DFT results

According to DFT (r2SCAN), orthorhombic CoNiIn₆ (space group No. 31) has an average distance d_avg from Ni to the 9 nearest atoms of 2.703 angstrom.